Simulation summary

Calculations on La6O12W [#148] with r2SCAN yield a static εr of 26.1.
Calculations on FGaSe [#58] with r2SCAN and r2SCAN+rVV10 yield a static εr of 9.6.
With r2SCAN+U+rVV10 and HSE06, we obtain for CdI2-type VCl2 [P-3m1] a static εr of 4.4.
Calculations on F6MoSr [#148] with r2SCAN+U and HSE06 yield a static εr of 5.8.
As measured, MoS2 (2H, P63/mmc) has a static permittivity of 6.28 (single crystal, along c, 298 K, derived from single-oscillator fit, infrared reflectance). With r2SCAN and r2SCAN+rVV10, we obtain for 3R-MoS2 a static εr of 11.9.
Calculations on K2Pd3US6 [Fmmm] with PBEsol+U yield a static εr of 17.6.
As measured, MoO3 (Pnma) has a static permittivity of 35 (298 K). Calculations on MoO3 [#33] with r2SCAN yield a static εr of 48.4.
Calculations on Cs2Cu3F12Hf [#166] with r2SCAN and HSE06 yield a static εr of 10.8.
With r2SCAN, we obtain for BFO3Pb2 [#176] a static εr of 18.5.
Calculations on Li2ZnSnSe4 [Pc] with r2SCAN yield a static εr of 8.0.
With r2SCAN, we obtain for Ba2OP2Zn2 [#12] a static εr of 21.6.
Calculations on Na5O6Os [#12] with PBEsol+U yield a static εr of 18.2.
Calculations on double perovskite BiCs2F6Na with r2SCAN yield a static εr of 8.7.
As measured, BaF2 (Fm-3m) has a static permittivity of 7.32. With r2SCAN, we obtain for orthorhombic BaF2 a static εr of 10.6.
Calculations on NiPS4 [P-1] with r2SCAN+rVV10 and PBEsol+U yield a static εr of 9.8.
Calculations on Lu2O7Sn2 [#227] with r2SCAN yield a static εr of 20.8.